Computed values

| Compound | Symmetry | Method | Result |
|---|---|---|---|
| rhombohedral La2Po3 | R-3m | r2SCAN meta-GGA | net spin moment 0.00 μB/atom |
| monoclinic Dy12TiSi11O41 | Cm | r2SCAN meta-GGA | ρ_calc 5.71 g cm⁻³; decomposition energy ΔEd (compound minus competing phases) 33 meV/atom |